Crystal  Space group  Case  Functional  Remark  O 1s core-level binding energy shift relative to the average over O sites in the perfect crystal [eV]
InGaZnO4  P2/m  W on In's site next to interstitial O, Ga and Zn ordered in rows, charge +1, on the In site with 6 O at 2.17 to 2.23 Å, atom: O with 1 W at 1.99 Å, 2 In at 2.08 Å and 4 O at 2.29 to 2.39 Å, part of the defect  HSE06 ΔSCF on r2SCAN geometries  such values missed their lab check  0.00